{"compound": "Pd-Zn compound Pd2Zn5", "space_group": "C2/c, monoclinic", "method": "DFT (r2SCAN)", "magnetic moment [μ_B/atom]": 0.00}
{"compound": "Sc5Ti3N8 (scandium titanium nitride)", "space_group": "R-3m, rhombohedral", "method": "DFT (r2SCAN)", "shear modulus μ [GPa]": 187, "E-modulus [GPa]": 447}
{"compound": "beta-dialuminium titanium pentaoxide", "space_group": "Cmcm, orthorhombic", "method": "DFT (r2SCAN)", "shear modulus μ [GPa]": 105, "E-modulus [GPa]": 268, "expt.": "Young's modulus = 17 GPa (ceramic)"}
{"compound": "Ca7AlMo8O32 (calcium aluminum molybdenum oxide)", "space_group": "P1, triclinic", "method": "r2SCANh", "remark": "the magnetic order is undecided", "maximum on-site magnetic moment [μB]": 0.40, "magnetic polarization J [T]": 0.02}
{"compound": "Hf3Te (hafnium telluride)", "space_group": "I-4, tetragonal", "method": "r2SCAN+rVV10", "formation energy E_f of the most favorable swap defect between two different elements [eV]": 2.17}
{"compound": "Li-Ru-Al compound LiRu3Al4", "space_group": "Pmmm, orthorhombic", "system": "(0 1 0) surface plane", "method": "DFT (LDA)", "surface energy σ [J/m^2]": 2.05}
{"compound": "V-Fe-Co compound VFe4Co", "space_group": "P4/mmm, tetragonal", "method": "DFT (r2SCAN)", "maximum on-site magnetic moment [μB]": 2.96, "magnetic polarization J [T]": 1.71, "magnitude of the spin polarisation P at the Fermi energy [%]": 22}
{"compound": "Li-Ag compound LiAg3", "space_group": "I4/mmm, tetragonal", "system": "(1 1 2) surface plane", "method": "RPA, on RPBE's structures", "remark": "relaxed again to a volume 8% larger than its try's", "E_ads^RPA(CO) [eV]": -0.20}
{"compound": "Pd6Hg2B (palladium mercury boride)", "space_group": "Fm-3m, cubic", "system": "(1 1 1) surface plane", "method": "DFT (r2SCAN)", "r²SCAN ΔE_ads(H) [eV]": -0.68, "r²SCAN ΔE_ads(O) [eV]": 1.64, "r²SCAN adsorption energy difference ΔE_H* − ΔE_O* [eV]": -2.32}
{"compound": "DyNi2P2 (dysprosium nickel phosphide)", "space_group": "I4/mmm, tetragonal", "system": "(1 0 2) surface plane, spin-unpolarized", "method": "DFT (r2SCAN)", "E_vac − E_F [eV]": 4.27}
{"compound": "Rb2AgVTe4 (rubidium silver vanadium telluride)", "space_group": "Fddd, orthorhombic", "method": "DFT (r2SCAN)", "theoretical bandgap [eV]": 0.87}
{"compound": "Mo31O48Se", "space_group": "R3, rhombohedral", "method": "r2SCAN+U", "formation enthalpy [eV atom⁻¹]": -1.85}
{"compound": "Li2BaSb2 (lithium barium antimonide)", "space_group": "I4/mmm, tetragonal", "system": "(1 1 2) surface plane", "method": "r2SCAN+rVV10", "surface energy σ [J/m^2]": 0.66}
{"compound": "Hf3Zr2N4 (hafnium zirconium nitride)", "space_group": "C2/m, monoclinic", "method": "DFT (r2SCAN)", "mean atomic volume [A^3/atom]": 13.1}
{"compound": "YIrGe2 (yttrium iridium germanide)", "space_group": "Immm, orthorhombic", "method": "DFT (r2SCAN)", "elongation ratio of the Wulff shape": 1.24, "equilibrium crystal shape (ECS) flatness": 1.082, "Wulff area fraction of the main facet family [%]": 32, "mean surface energy of the equilibrium morphology [J/m^2]": 1.36, "E_f of a 5 nm nanoparticle [eV atom⁻¹]": -0.668, "sphericity of the equilibrium crystal shape": 0.94}
{"compound": "Hf-Au compound HfAu", "space_group": "P4/nmm, tetragonal", "method": "DFT (r2SCAN)", "shear modulus μ [GPa]": 67, "E-modulus [GPa]": 175}